r²SCAN with a full core hole run on a-InGaZnO4 obtained at a quenching rate of 3 K ps⁻¹, O atom (neighbours Ga at 1.80 Å (which has 4 O), Zn at 1.92 Å (4 O), In at 2.09 Å (6 O)), defect-free, quenched sample 2, 1 eV broadening, energy scale calibrated to ZnO's measured peak (remark: not checked against measurements; a learned potential made the glass) finished: O K-edge σ_abs at peak 1 of 4 = 0.89 Mb, X-ray absorption cross-section σ at the 2nd of 4 O K-edge peaks = 0.86 Mb, O K-edge absorption cross section at the 3rd of 4 peaks = 0.97 Mb, cross section at the 4th of 4 maxima in the O K-edge XANES = 0.44 Mb